Simulation summary

Cs2VF4 (I4/mmm), (100) surface, 10.6 Å film; HSE03 (remark: not the ground state); electron affinity χ: 0.87 eV
GeAsSe (C2/m), sheet, 1 layer; LDA; electron affinity χ: 4.16 eV
rhombohedral SnPS3 (R-3), sheet, 3 layers; r2SCAN+rVV10; electron affinity χ: 4.10 eV
tetragonal Mg2Zn3S4Se (100) surface (I-4m2), 3.9 Å film; optPBE-vdW; electron affinity χ: 3.62 eV
NaTaOCl4, sheet; HSE06; electron affinity χ: 4.69 eV
monoclinic La3NPSb (110) surface (P21/m), 11.5 Å film; PBEsol; electron affinity χ: 3.07 eV
orthorhombic SrO2 (001) surface (Immm), 9.7 Å film; PBEsol; electron affinity χ: 1.60 eV
tetragonal Cd4SnS5 (100) surface (I4/mmm), 7.7 Å film; r2SCAN; electron affinity χ: 4.38 eV
orthorhombic AgAlS2 (010) surface (Pna21), 15.7 Å film; r2SCAN+D4; electron affinity χ: 3.73 eV
rhombohedral Mg2Cd3S4Te (11-20) surface (R3m), 6.3 Å film; HISS; electron affinity χ: 3.41 eV
CsI2Br (Pnma), (001) surface, 4.8 Å film; r2SCAN; electron affinity χ: 3.82 eV
orthorhombic Bi2SeO6 (110) surface (Ccce), 8.0 Å film; r2SCAN+D3(BJ)-ATM; electron affinity χ: 3.71 eV